## Pb2AsI (space group R-3m, No. 166)
DFT-r2SCAN results
formation energy from the elements: -0.46 eV/atom

## InGaBAlP4 (space group Pm, No. 6), under uniaxial strain of -1.2% in the [001] direction
DFT (LDA) results
volume: 18.6 A^3/atom